Computed values

| Crystal | Symmetry | Theory | Remark | Mixing energy relative to Ta₃Fe and Ti₃Fe in the Pm3̄n structure [meV atom⁻¹] |
|---|---|---|---|---|
| FeTaTi₂ | #40 | AM05 | doubtful: it includes the strain energy of another functional's geometry | -9.583 |
| TaTi5Fe2 | P-4m2 | AM05 | doubtful: it includes the strain energy of another functional's geometry | -6.024 |